| compound | system | method | remark | result |
|---|---|---|---|---|
| amorphous In-Ga-Zn oxide (In:Ga:Zn = 4:1:1) | Ga atom (bonded to 4 O; 3.49 Å from the defect) at interstitial H (charge -1; as a hydroxyl; nearest metals Zn at 2.3 Å, In at 2.6 Å, In at 2.6 Å, Zn at 2.9 Å and In at 3.0 Å) | HSE06 on r²SCAN geometries | such values missed their lab check; a learned potential made the glass; it may ionize in a larger cell; metals trap two of the electrons, and in HSE06 such forms are almost never as stable as charge +1 | ⁷¹Ga NMR quadrupolar coupling parameter C_Q -6.1 MHz |
| low-cristobalite SiO2(101) carrying 4.9 single (Q³) SiOH groups per 100 Å² | reaction O-Ge(OMe)3* + H2O → O-Ge(OH)(OMe)2* + MeOH (co-reactant's ligand exchange; following O-H* + Ge(OMe)4 → O-Ge(OMe)3* + MeOH; the grafted Ge is bonded to one O of the surface), 1.63 nm² cell | transition-state theory on HSE06-D3(BJ)//r²SCAN+rVV10 with a ωB97M-V cluster correction | r2SCAN+rVV10 missed its lab check on barriers; a higher saddle may lie on the way; this method's largest rise lies between other states | log10 of the first-order rate constant in s⁻¹ for barrier crossing from the adsorbed state at 300 °C 5.6; log10 of the first-order rate constant in s⁻¹ for barrier crossing from the adsorbed state at 400 °C 6.6 |